{"compound": "clean Mo(110) compared with amorphous SiO2 with an OH density of 4.1 nm⁻²", "system": "initial uptake of Mo(CO)6 after the inhibitor trimethoxy(phenyl)silane (100 Pa; a full layer wherever it stays), precursor at 10 Pa", "method": "transition-state theory on rev-vdW-DF2//r²SCAN+rVV10 (no better than guessing on published processes)", "remark": "this method missed its lab check on sticking probabilities; first steps on ideal surfaces, not a film's selectivity; one patch of a glass that a learned potential made; the slab has a lower form; this approach missed its lab check on selectivity; uptake on Mo(110) is rough", "log10 of the uptake rate on Mo(110) over that on SiO2 (150 °C)": 11.6, "log10 of the uptake rate on Mo(110) over that on SiO2 (250 °C)": 10.3, "log10 of the uptake rate on Mo(110) over that on SiO2 (350 °C)": 9.3}